Computed values

Q: What does DFT (r2SCAN) give for hydrogen at an interstitial site neighboring a carbon-for-sulfur substitution in 2H-molybdenum disulfide (2H polytype, at the measured lattice, charge -1, C3v symmetry, local vibrational mode: the 4th highest of 5, 2-fold degenerate)?
A: The H→D isotope shift of the defect's harmonic vibrational frequency is -45.1 cm-1, the harmonic H/D frequency ratio with the defect's H replaced by D is 1.090 and the harmonic isotope shift ν(¹³C) − ν(¹²C) for substitution of the defect C atom is -17.4 cm-1.